Compound	Case	Functional	Remark	Surface excess stress per side of the slab, parallel to the 5.08 Å cell axis (negative if compressive) [N/m]	Excess in-plane normal force per unit width per face perpendicular to the 5.08 Å cell edge (positive in tension) [N/m]	Absolute off-diagonal in-plane component of the excess stress tensor per face, with one axis along the 5.08 Å cell edge [N/m]
vacuum-separated ZrO2 (001) slab containing 6 cation planes and constructed from the tetragonal structure (space group P42/nmc)	indexed on a 3.6 × 3.6 × 5.2 Å cell, with 1 × (O replaced by 2 F) on each face per 26 Å² cell	r²SCAN+rVV10	not checked against measurements; the film left that phase as it relaxed, and what it became depends on the search	-0.27	1.06	1.61